Simulation summary

Within r2SCAN+U, Co2P2O7 (cobalt(II) pyrophosphate) [P-1, #2] is found to have an n-type DOS effective mass of 16 mₑ, an effective density of states in the conduction band at 300 K of 1.6e+21 cm^-3, an energy of the next same-spin conduction band above the lowest conduction band of 0.00 eV, a valence-band hole effective mass of 7.8 mₑ, a valence-band density-of-states effective mass of 10 mₑ and an effective valence band density of states (300 K) of 8e+20 cm^-3.

SrLaMnSnO6 [P1, #1] was studied in r2SCAN+U, where its n-type DOS effective mass equals 1.4 mₑ, its effective density of states in the conduction band at 300 K equals 4e+19 cm^-3, its energy of the next same-spin conduction band above the lowest conduction band equals 0.76 eV, its energy distance to the bottom of the conduction band of opposite spin equals 1.59 eV, its valence-band hole effective mass equals 1.0 mₑ and its valence-band density-of-states effective mass equals 0.81 mₑ.

Within r2SCAN+rVV10, yttrium zinc telluride (Y2ZnTe4) [Pnma, #62] is found to have an n-type DOS effective mass of 0.56 mₑ, an effective density of states in the conduction band at 300 K of 1e+19 cm^-3, a spacing of the two lowest CBs of 0.17 eV, a valence-band hole effective mass of 0.49 mₑ, a valence-band density-of-states effective mass of 0.78 mₑ and an effective valence band density of states (300 K) of 1.7e+19 cm^-3.

Within r²SCAN, Mg2GaO2(BO3) [Pbam, #55] is found to have an n-type DOS effective mass of 0.40 mₑ, an effective density of states in the conduction band at 300 K of 6.4e+18 cm^-3, a spacing of the two lowest CBs of 1.00 eV, a valence-band hole effective mass of 3.8 mₑ, a valence-band density-of-states effective mass of 6.5 mₑ and an effective valence band density of states (300 K) of 4.1e+20 cm^-3.

TlGa2I3 [I4/mmm] was studied in r2SCAN+rVV10, where its n-type DOS effective mass equals 0.87 mₑ, its effective density of states in the conduction band at 300 K equals 2e+19 cm^-3, its spacing of the two lowest CBs equals 0.26 eV, its valence-band hole effective mass equals 0.31 mₑ, its valence-band density-of-states effective mass equals 0.80 mₑ and its effective valence band density of states (300 K) equals 1.8e+19 cm^-3.

BaAl2Si2O8 [C2/c] was studied in r²SCAN, where its n-type DOS effective mass equals 0.47 mₑ, its effective density of states in the conduction band at 300 K equals 8.2e+18 cm^-3, its spacing of the two lowest CBs equals 1.07 eV, its valence-band hole effective mass equals 34 mₑ, its valence-band density-of-states effective mass equals 19 mₑ and its effective valence band density of states (300 K) equals 2.2e+21 cm^-3.

LiRhGeO4 [Imma, #74] was studied in r²SCAN, where its n-type DOS effective mass equals 0.82 mₑ, its effective density of states in the conduction band at 300 K equals 1.8e+19 cm^-3, its spacing of the two lowest CBs equals 0.44 eV, its valence-band hole effective mass equals 14 mₑ, its valence-band density-of-states effective mass equals 29 mₑ and its effective valence band density of states (300 K) equals 3.8e+21 cm^-3.

KScSiSe4 [P21/m] was studied in r2SCAN+rVV10, where its n-type DOS effective mass equals 1.9 mₑ, its effective density of states in the conduction band at 300 K equals 6.4e+19 cm^-3, its spacing of the two lowest CBs equals 0.22 eV, its valence-band hole effective mass equals 0.95 mₑ, its valence-band density-of-states effective mass equals 2.5 mₑ and its effective valence band density of states (300 K) equals 1e+20 cm^-3.

Within r2SCAN+U+rVV10, lithium thallium iron chloride (LiTlFe2Cl8) [C2/m, #12] is found to have an n-type DOS effective mass of 17 mₑ, an effective density of states in the conduction band at 300 K of 1.8e+21 cm^-3, an energy of the next same-spin conduction band above the lowest conduction band of 0.00 eV, a valence-band hole effective mass of 4.3 mₑ, a valence-band density-of-states effective mass of 5.3 mₑ and an effective valence band density of states (300 K) of 3e+20 cm^-3.

Within r²SCAN, strontium magnesium rhodium oxide (Sr2MgRhO5) [Cmc2_1, #36] is found to have an n-type DOS effective mass of 3.6 mₑ, an effective density of states in the conduction band at 300 K of 1.7e+20 cm^-3, an energy of the next same-spin conduction band above the lowest conduction band of 0.00 eV, an energy distance to the bottom of the conduction band of opposite spin of 1.20 eV, a valence-band hole effective mass of 4.7 mₑ and a valence-band density-of-states effective mass of 6.6 mₑ.

Within r2SCAN+rVV10, C34H26O4 [P-1, #2] is found to have an n-type DOS effective mass of 4.5 mₑ, an effective density of states in the conduction band at 300 K of 2.4e+20 cm^-3, a spacing of the two lowest CBs of 0.22 eV, a valence-band hole effective mass of 3.9 mₑ, a valence-band density-of-states effective mass of 5.8 mₑ and an effective valence band density of states (300 K) of 3.5e+20 cm^-3.

Within r²SCAN, bismuth palladium oxide (Bi4PdO7) [C2/m, #12] is found to have an n-type DOS effective mass of 1.4 mₑ, an effective density of states in the conduction band at 300 K of 4.3e+19 cm^-3, a spacing of the two lowest CBs of 1.81 eV, a valence-band hole effective mass of 2.2 mₑ, a valence-band density-of-states effective mass of 3.8 mₑ and an effective valence band density of states (300 K) of 1.9e+20 cm^-3.

Within r2SCAN+rVV10, BaCl2 (barium chloride) [P-62m, #189] is found to have an n-type DOS effective mass of 0.61 mₑ, an effective density of states in the conduction band at 300 K of 1.2e+19 cm^-3, a spacing of the two lowest CBs of 1.02 eV, a valence-band hole effective mass of 2.6 mₑ, a valence-band density-of-states effective mass of 8.8 mₑ and an effective valence band density of states (300 K) of 6.6e+20 cm^-3.

Ba3OTe2 [Pnma] was studied in r2SCAN+rVV10, where its n-type DOS effective mass equals 0.59 mₑ, its effective density of states in the conduction band at 300 K equals 1.1e+19 cm^-3, its spacing of the two lowest CBs equals 0.00 eV, its valence-band hole effective mass equals 0.91 mₑ, its valence-band density-of-states effective mass equals 1.1 mₑ and its effective valence band density of states (300 K) equals 2.8e+19 cm^-3.

Within r2SCAN+rVV10, C32H30Cl4N4O4 [P-1, #2] is found to have an n-type DOS effective mass of 4.3 mₑ, an effective density of states in the conduction band at 300 K of 2.2e+20 cm^-3, a spacing of the two lowest CBs of 0.05 eV, a valence-band hole effective mass of 3.0 mₑ, a valence-band density-of-states effective mass of 3.4 mₑ and an effective valence band density of states (300 K) of 1.6e+20 cm^-3.

Cu2(AsO4)Cl [P2_1/m, #11] was studied in r²SCAN, where its n-type DOS effective mass equals 8.5 mₑ, its effective density of states in the conduction band at 300 K equals 6.2e+20 cm^-3, its energy of the next same-spin conduction band above the lowest conduction band equals 0.00 eV, its valence-band hole effective mass equals 1.8 mₑ, its valence-band density-of-states effective mass equals 4.2 mₑ and its effective valence band density of states (300 K) equals 2.2e+20 cm^-3.

Pb2LaSbO6 [R-3, #148] was studied in r²SCAN, where its n-type DOS effective mass equals 1.0 mₑ, its effective density of states in the conduction band at 300 K equals 2.6e+19 cm^-3, its spacing of the two lowest CBs equals 1.04 eV, its valence-band hole effective mass equals 1.6 mₑ, its valence-band density-of-states effective mass equals 5.5 mₑ and its effective valence band density of states (300 K) equals 3.3e+20 cm^-3.

Within r2SCAN+rVV10, NaLiNbCl6 [P-31c] is found to have an n-type DOS effective mass of 3.8 mₑ, an effective density of states in the conduction band at 300 K of 1.9e+20 cm^-3, an energy of the next same-spin conduction band above the lowest conduction band of 0.00 eV, an energy distance to the bottom of the conduction band of opposite spin of 0.45 eV, a valence-band hole effective mass of 4.5 mₑ and a valence-band density-of-states effective mass of 2.7 mₑ.

Within r²SCAN, barium technetium oxide (Ba3Tc2O7) [I4/mmm, #139] is found to have an n-type DOS effective mass of 1.6 mₑ, an effective density of states in the conduction band at 300 K of 5.1e+19 cm^-3, an energy of the next same-spin conduction band above the lowest conduction band of 0.00 eV, a valence-band hole effective mass of 2.6 mₑ, a valence-band density-of-states effective mass of 6.8 mₑ and an effective valence band density of states (300 K) of 4.4e+20 cm^-3.

gold scandium sulfide (AuScS2) [R3m, #160] was studied in r²SCAN, where its n-type DOS effective mass equals 1.3 mₑ, its effective density of states in the conduction band at 300 K equals 3.8e+19 cm^-3, its spacing of the two lowest CBs equals 2.05 eV, its valence-band hole effective mass equals 0.60 mₑ, its valence-band density-of-states effective mass equals 1.0 mₑ and its effective valence band density of states (300 K) equals 2.5e+19 cm^-3.

SrSnO3 [Cmcm] was studied in r²SCAN, where its n-type DOS effective mass equals 0.34 mₑ, its effective density of states in the conduction band at 300 K equals 5e+18 cm^-3, its spacing of the two lowest CBs equals 2.30 eV, its valence-band hole effective mass equals 4.0 mₑ, its valence-band density-of-states effective mass equals 14 mₑ and its effective valence band density of states (300 K) equals 1.2e+21 cm^-3.

cesium potassium gold sulfide (Cs3KAu6S5) [P31m, #157] was studied in r2SCAN+rVV10, where its n-type DOS effective mass equals 1.2 mₑ, its effective density of states in the conduction band at 300 K equals 3.4e+19 cm^-3, its spacing of the two lowest CBs equals 0.48 eV, its valence-band hole effective mass equals 2.9 mₑ, its valence-band density-of-states effective mass equals 4.6 mₑ and its effective valence band density of states (300 K) equals 2.5e+20 cm^-3.

actinium silver cobalt oxide (Ac3AgCo2O9) [Cc, #9] was studied in r2SCAN+U, where its n-type DOS effective mass equals 4.6 mₑ, its effective density of states in the conduction band at 300 K equals 2.4e+20 cm^-3, its energy of the next same-spin conduction band above the lowest conduction band equals 0.43 eV, its valence-band hole effective mass equals 1.6 mₑ, its valence-band density-of-states effective mass equals 3.8 mₑ and its effective valence band density of states (300 K) equals 1.9e+20 cm^-3.

Within r2SCAN+rVV10, lead europium telluride (PbEuTe2) [P4/mmm, #123] is found to have an n-type DOS effective mass of 0.55 mₑ, an effective density of states in the conduction band at 300 K of 1e+19 cm^-3, an energy of the next same-spin conduction band above the lowest conduction band of 0.03 eV, a valence-band hole effective mass of 9.1 mₑ, a valence-band density-of-states effective mass of 9.1 mₑ and an effective valence band density of states (300 K) of 6.9e+20 cm^-3.